Simulation summary

At the rev-vdW-DF2//r²SCAN+rVV10 level, the reaction Al(NH2)2* + F* + NH3(g) → Al(NH2)3* + HF(g) at a top Al atom (originally bonded to 5 F) on α-AlF₃(01-12) at the pentacoordinated surface site (simulation cell with a 1.92 nm² cross-section parallel to the surface) (remark: not checked against measurements; a state may be metastable) shows a reaction energy of the ligand's uptake of 1.41 eV.
According to transition-state theory on HSE06-D3(BJ)//r²SCAN+rVV10, the reaction O-H* + SiMe3(OMe) → O-SiMe2(OMe)* + CH4 (first ligand exchange) on hydroxylated α-cristobalite SiO₂(101) with 4.9 single silanols per nm² (cell cross-section 1.63 nm² parallel to the surface) (remark: r2SCAN+rVV10 missed its lab check on barriers) has a log10 of the rate constant of crossing the barrier in s⁻¹ (from the adsorbed state, 100 °C) of -14.2, a log10 of the rate constant of crossing the barrier in s⁻¹ (from the adsorbed state, 200 °C) of -8.7, a log10 of the rate constant of crossing the barrier in s⁻¹ (from the adsorbed state, 300 °C) of -5.2 and a log10 of the rate constant of crossing the barrier in s⁻¹ (from the adsorbed state, 400 °C) of -2.7.
According to r²SCAN, a Ga atom (neighbours O at 1.80, 1.81, 1.84 and 1.93 Å; nearest metal Zn at 3.07 Å; 4.36 Å from the defect) at an O vacancy (charge +1; the missing O was bonded to 2 Ga and 1 Zn; nearest metals Ga at 1.7 Å, Ga at 2.2 Å, Ga at 3.1 Å, Zn at 3.3 Å and Zn at 3.4 Å) in amorphous In-Ga-Zn-O (In:Ga:Zn = 1:1:2) (remark: a learned potential made the glass; this form is never the stable one in HSE06) has a net s spin on the atom (in its PAW sphere) of 0.005 electrons, a net p spin on the atom (in its PAW sphere) of 0.005 electrons and a net d spin on the atom (in its PAW sphere) of 0.002 electrons.
According to r²SCAN-D4//ωB97X-D3(BJ), gas-phase TiO(OH) fragmenting into Ti(OH) and atomic oxygen (remark: not checked against measurements; a ground state's spin is unsure) has a bond dissociation energy at 0 K of 7.05 eV.
At the DD-PBE0 on HSE06 geometries level, O on N's site next to a vacancy of N in Si2N2O (space group Cmc21) (charge +1, spin 1/2, about C1 symmetry, nucleus: Si with 1 O at 1.63 Å and 1 N at 1.74 Å, 2.56 Å from the atom with the most spin) (remark: this charge is never the stable one; the isotropic part lacks core polarization) shows an isotropic ²⁹Si hyperfine coupling a of 56.8 MHz and an axial ²⁹Si hyperfine coupling b (A∥ = a + 2b) of -27.6 MHz.
At the r²SCAN-D4//ωB97X-D3(BJ) level, the gas-phase dissociative electron attachment e⁻ + CF3C≡CH → CF2CCH⁻ + F (parent molecule: 3,3,3-trifluoropropyne) (remark: not checked against measurements) shows a thermochemical threshold energy at 0 K of 3.70 eV.
According to LAK ΔSCF on r²SCAN geometries, a Ga atom (neighbours O at 1.83, 1.84 and 1.88 Å; H at 1.56 Å; nearest metal Ga at 2.96 Å; 1.56 Å from the defect) at interstitial H (charge -1; as H on metal; nearest metals Ga at 1.6 Å, Ga at 2.1 Å, Ga at 2.9 Å, Zn at 3.1 Å and Zn at 3.2 Å) in a-GaZnO (Ga:Zn = 2:1) (remark: not checked against measurements; a learned potential made the glass; usually not the lowest form at this charge; includes a lasting rearrangement of the glass; without the cell's charged background, about 0.2 eV higher per unit of positive charge) has a core-level Ga 2p binding-energy shift (relative to its element's mean in the defect-free film) of -0.44 eV.
According to LC-ωPBE-D3(BJ)/SMD//B3LYP-D4 with no outer waters, the aqueous conversion of [Fe(C2HO4)(H2O)5]²⁺ (octahedral, sextet, ligand bound by 1 carboxyl O, protonated at carboxyl O) to [Fe(C2HO4)(H2O)4]²⁺ (octahedral, sextet, ligand bound by 2 carboxyl O, protonated at carboxyl O) (balanced by liquid water; ligand, in any protonation state: oxalate) (remark: not checked against measurements) has a standard Gibbs energy change at 25 °C of -9.9 kJ/mol.
According to rev-vdW-DF2, W-site Nb in free-standing 2H-WS₂ single layer (remark: not checked against measurements) has a formation energy when neutral (from bcc Nb and bcc W) of -0.48 eV.
At the r²SCAN level, an In atom (with a share of the trapped electrons; neighbours O at 2.10, 2.17, 2.20 and 2.47 Å; nearest metal In at 2.86 Å; 2.66 Å from the defect) at interstitial H (charge -1; as a hydroxyl; nearest metals Ga at 2.4 Å, Ga at 2.5 Å, In at 2.7 Å, Ga at 2.8 Å and In at 3.0 Å) in a-InGaO (In:Ga = 3:1) (remark: such values missed their lab check, which had only other elements; a learned potential made the glass; it may ionize in a larger cell; metals trap two of the electrons, and in HSE06 such forms are almost never as stable as charge +1; includes a lasting rearrangement of the glass) shows a quadrupole coupling C_Q of ¹¹⁵In of -233 MHz and a field-gradient asymmetry η of 0.41.
At the ωB97M-V/C-PCM//B3LYP-D4 level, the SiF₃-NHSiH₃ + H2O reaction in aqueous solution (Si–N cleavage, silicon nitride cluster model) (neat H₂O, associative path, 3 added explicit H₂O) (remark: this method missed its lab check) shows a Gibbs energy of the reactant complex relative to the separated reactants (25 °C) of 21.9 kJ/mol, a Gibbs energy of the first transition state relative to the separated reactants (Si-O forms, 25 °C) of 31.2 kJ/mol, a Gibbs energy of the first intermediate relative to the separated reactants (adduct, 25 °C) of 10.9 kJ/mol, a Gibbs energy of the second intermediate relative to the separated reactants (adduct, 25 °C) of 25.1 kJ/mol, a Gibbs energy of the third transition state relative to the separated reactants (H transfer, 25 °C) of 23.1 kJ/mol and a Gibbs energy of the third intermediate relative to the separated reactants (adduct, 25 °C) of -15.3 kJ/mol.
At the r²SCAN level, an In atom (bonded to 5 O; to 6 O without the defect; 2.51 Å from the defect) at an O vacancy holding two H (charge 0; as two H on metals; the missing O was bonded to 2 In, 1 Ga and 1 Zn; nearest metals Ga at 2.1 Å, In at 2.2 Å, Zn at 2.3 Å, In at 2.5 Å and Zn at 3.2 Å) in amorphous-phase InGaZnO₄ (remark: not checked against measurements; a learned potential made the glass; with the core hole its sign may differ) shows an initial-state In 1s binding-energy shift (relative to its element's mean in the defect-free film) of 0.06 eV and an initial-state In 1s binding-energy shift (relative to the same atom without the defect) of 0.09 eV.
At the PBE0-D3(BJ) level, the gas-phase reaction Co(vtms)(CO)2(NO) → Co(vtms)(CO)(NO) + CO (vtms: vinyltrimethylsilane) (remark: this method missed its lab check; the functionals disagree widely) shows a bond dissociation enthalpy at 298 K of 100.6 kJ/mol and a reaction entropy at 298 K and 1 bar of 158 J/(mol K).
At the optB88-vdW//rev-vdW-DF2 level, the reaction 7/3 AlH3(N(CH3)3)(g) + 1/4 [CuCl]4(g) → CuAl2(s) + 1/3 AlCl3(g) + 7/3 N(CH3)3(g) + 7/2 H2(g) (remark: this method missed its lab check, putting depositions too far uphill) shows an electronic reaction energy of -1.14 eV, a reaction free energy with each gas at 1 bar (200 °C) of -3.26 eV, a reaction free energy with each gas at 1 bar (300 °C) of -3.66 eV and a reaction free energy with each gas at 1 bar (400 °C) of -4.08 eV.
According to r²SCAN, wz-GaN:Sr,Sn with 25% Sr and 25% Sn as percentages of all cation sites (zero stress, one Ga₂₄Sr₁₂Sn₁₂N₄₈ special quasirandom structure (SQS)) (remark: not checked against measurements) has a lattice constant a of 3.476 Å and a lattice constant c of 5.522 Å.
According to r²SCAN, an In atom (bonded to 6 O; 2.71 Å from the defect) at interstitial H (charge -1; as a hydroxyl; nearest metals Zn at 2.4 Å, Zn at 2.7 Å, In at 2.7 Å, In at 2.7 Å and In at 2.8 Å) in amorphous In-Ga-Zn-O (In:Ga:Zn = 1:3:6) (remark: such values missed their lab check, which had only other elements; a learned potential made the glass; metals trap two of the electrons, and in HSE06 such forms are almost never as stable as charge +1; includes a lasting rearrangement of the glass) has a quadrupole coupling C_Q of ¹¹⁵In of 188 MHz and a field-gradient asymmetry η of 0.74.